ordered Hf0.5Zr0.5 in P-6m2, no. 187, ε_biax = +1% in the (0001) plane by rSCAN → calculated band gap 0.00 eV